AM05 run on LaSn₂ (Fd3̄m) finished: ΔEf = -0.53 eV per atom
r2SCAN meta-GGA run on CsScSeTe (R3m) finished: ΔEf = -1.64 eV per atom
DFT (PBEsol) run on Li2Al2S3Se (C2) finished: ΔEf = -1.23 eV per atom
HSE06 hybrid DFT run on LaSc₂Ga₃ (P4/mmm) finished: ΔEf = -0.63 eV per atom
r2SCAN+rVV10 run on Ge₆SiC (P3m1) finished: ΔEf = 0.33 eV per atom
r2SCAN meta-GGA run on Sc₅Co₄Cu (P4/mmm) finished: ΔEf = -0.26 eV per atom
r2SCAN meta-GGA run on MgCd₃Te₃Se (Pm) finished: ΔEf = -0.73 eV per atom
PET-OMat-S (machine-learned potential) run on Sn3SeTe2 (C2/c) finished: ΔEf = -0.33 eV per atom
OFR2 run on MgScInZn (Pmmm) finished: ΔEf = -0.31 eV per atom
PET-OMAD-S (machine-learned potential) run on barium trisulfide (Aea2) finished: ΔEf = -1.10 eV per atom
DFT-LDA run on MgScIrPt (F4̄3m) finished: ΔEf = -0.88 eV per atom
RPA@r2SCAN run on LiMgH3 (R3c) finished: ΔEf = -0.35 eV per atom
DFT (PBEsol) run on Sc2CrS4 (C2/m) finished: ΔEf = -1.53 eV per atom
PBEsol+D3 run on orthorhombic calcium hydride finished: ΔEf = -0.77 eV per atom [measured: formation enthalpy = -186.2 kJ/mol, or -0.6433 eV/atom (298 K)]
SevenNet-l3i5 (machine-learned potential) run on Cd₂GeTe₄ (I4̄) finished: ΔEf = -0.29 eV per atom
PET-OMat-S (machine-learned potential) run on Pb₂SeTe (P4/nmm) finished: ΔEf = -0.47 eV per atom
r2SCAN meta-GGA run on Sc₂O₂Se (P3̄m1) finished: ΔEf = -3.23 eV per atom
HSE06 hybrid DFT run on NaLiS (P4₂/mmc) finished: ΔEf = -1.22 eV per atom
MACE-MPA-0 (machine-learned potential) run on In5As2Sb3 (R-3m) finished: ΔEf = -0.01 eV per atom
DFT-LDA run on Mn₃PtAs (P4̄m2) finished: ΔEf = 0.47 eV per atom
r2SCAN+SOC run on NbV₂Al₃ (C2/m) finished: ΔEf = -0.30 eV per atom
MACE-MPA-0 (machine-learned potential) run on TiCu₃ (Fm3̄m) finished: ΔEf = -0.07 eV per atom
MACE-MPA-0 (machine-learned potential) run on Ag₂HgSiS₄ (Pmn2₁) finished: ΔEf = -0.35 eV per atom
PET-MAD-S 1.6 (machine-learned potential) run on Cd₅S₃SeTe (Imm2) finished: ΔEf = -0.75 eV per atom